First-principles data

compound & space group & method & result \\
\hline
La2Te4O11 & No. 15 & r2SCAN & electronic permittivity 4.24; ionic permittivity 16.7; refractive index 2.06; birefringence 0.259; reflectance below the gap 0.120; electronic polarisability 33.9 Å³ per formula unit \\
TiNaCsF6 & No. 57 & HSE06 & electronic permittivity 2.11; refractive index 1.45; birefringence 0.010; reflectance below the gap 0.034; electronic polarisability 9.66 Å³ per formula unit \\
Ga2CaAs2O7 & No. 155 & r2SCAN & electronic permittivity 3.18; ionic permittivity 6.31; refractive index 1.78; birefringence 0.115; reflectance below the gap 0.079; electronic polarisability 18.3 Å³ per formula unit \\
Ta2Mg3O8 & No. 64 & r2SCAN & electronic permittivity 3.29; ionic permittivity 4.52; refractive index 1.81; birefringence 0.010; reflectance below the gap 0.084; electronic polarisability 16.1 Å³ per formula unit \\